{"compound": "rhombohedral Ga3 In1 N4", "space_group": "R3m", "method": "AM05", "energy of formation [eV per atom]": -0.47}
{"compound": "hexagonal Ga2 In1 La6", "space_group": "P-62m", "method": "PET-OMat-S (machine-learned potential)", "energy of formation [eV per atom]": -0.39}
{"compound": "Rb4CuAgP2", "space_group": "Cm", "method": "r²SCAN", "energy of formation [eV per atom]": -0.40}
{"compound": "monoclinic Ta1 Ti1 W4", "space_group": "C2/m", "method": "GGA-PBEsol", "energy of formation [eV per atom]": -0.09}
{"compound": "monoclinic C4 Si3", "space_group": "C2/m", "method": "TPSS", "remark": "doubtful: it includes the strain energy of another functional's geometry", "energy of formation [eV per atom]": 0.07}
{"compound": "rhombohedral Al4 Ni1 Sn2 Y1", "space_group": "R-3m", "method": "r²SCAN", "energy of formation [eV per atom]": -0.39}
{"compound": "KTl3I4", "space_group": "Cmmm", "method": "GGA-PBEsol", "energy of formation [eV per atom]": -0.96}
{"compound": "trigonal As2 Cd2 Cs1 K1", "space_group": "P3m1", "method": "r²SCAN", "energy of formation [eV per atom]": -0.45}
{"compound": "CuAlTiSe4", "space_group": "I-4", "method": "r²SCAN", "energy of formation [eV per atom]": -0.89}
{"compound": "trigonal C4 Mo1 Si2 Zr1", "space_group": "P3m1", "method": "MS-PBEl", "remark": "doubtful: it includes the strain energy of another functional's geometry", "energy of formation [eV per atom]": 0.13}
{"compound": "hexagonal As2 Cu1 Eu2 Ni1", "space_group": "P-6m2", "method": "GGA-PBEsol", "energy of formation [eV per atom]": -0.92}
{"compound": "TaTiCo10", "space_group": "Pmmm", "method": "SevenNet-0 (machine-learned potential)", "energy of formation [eV per atom]": -0.14}
{"compound": "Y5AuIn4", "space_group": "P4/mmm", "method": "PET-OMat-S (machine-learned potential)", "energy of formation [eV per atom]": -0.59}
{"compound": "Ag4CuIn5", "space_group": "P3m1", "method": "GGA-PBEsol", "energy of formation [eV per atom]": 0.07}
{"compound": "tetragonal B2 Ta3", "space_group": "P4/mbm", "method": "HSE", "energy of formation [eV per atom]": -0.80}
{"compound": "monoclinic Ca2 O7 Sb2", "space_group": "P21", "method": "LDA", "remark": "doubtful: it includes the strain energy of another functional's geometry", "energy of formation [eV per atom]": -2.36}
{"compound": "triclinic C18H4F4N4O4", "space_group": "P-1", "method": "r2SCAN+D4", "energy of formation [eV per atom]": -0.34}
{"compound": "HfTiAg", "space_group": "I4mm", "method": "r²SCAN", "energy of formation [eV per atom]": -0.07}
{"compound": "orthorhombic Au5 Pd1 Zn4", "space_group": "Cmmm", "method": "r²SCAN", "energy of formation [eV per atom]": -0.27}
{"compound": "SrPbO2", "space_group": "P-3m1", "method": "LDA", "remark": "doubtful: it includes the strain energy of another functional's geometry", "energy of formation [eV per atom]": -2.06}
{"compound": "monoclinic Br2 H2 Hf2 Se1 Te1", "space_group": "Pm", "method": "SevenNet-l3i5+D3(BJ) (machine-learned potential)", "energy of formation [eV per atom]": -1.18}
{"compound": "monoclinic As2 Bi2 Ni2 Pd2 Zr3", "space_group": "Pm", "method": "PET-OMat-S (machine-learned potential)", "energy of formation [eV per atom]": -0.57}
{"compound": "monoclinic Au4 Ba2 Bi1 Ca2 Sb3", "space_group": "Cm", "method": "r²SCAN", "remark": "doubtful: it includes the strain energy of another functional's geometry", "energy of formation [eV per atom]": -0.96}
{"compound": "triclinic C4H8N2O2Te", "space_group": "P-1", "method": "r2SCAN+D3(BJ)", "energy of formation [eV per atom]": -0.12}
{"compound": "AlAu5P", "space_group": "P4/mmm", "method": "GGA-PBEsol", "energy of formation [eV per atom]": -0.04}
{"compound": "orthorhombic P1 Pd2", "space_group": "Cmc21", "method": "GGA-PBEsol", "energy of formation [eV per atom]": -0.49}
{"compound": "UGa", "space_group": "P-6m2", "method": "LDA", "energy of formation [eV per atom]": -0.09}
{"compound": "orthorhombic Mo1 S8 V2 W1", "space_group": "Imm2", "method": "r2SCAN+D3(BJ)", "energy of formation [eV per atom]": -1.06}
{"compound": "monoclinic La1 Si2 Zn1", "space_group": "P21/m", "method": "GGA-PBEsol", "energy of formation [eV per atom]": -0.54}
{"compound": "rhombohedral Al2 O6 Pb1 Zr1", "space_group": "R32", "method": "r²SCAN", "energy of formation [eV per atom]": -2.79}
{"compound": "hexagonal Ir1 S2 Ti6", "space_group": "P-62m", "method": "GGA-PBEsol", "energy of formation [eV per atom]": -0.92}
{"compound": "rhombohedral Al5 As1 In2 Sb6", "space_group": "R3m", "method": "r²SCAN", "energy of formation [eV per atom]": -0.25}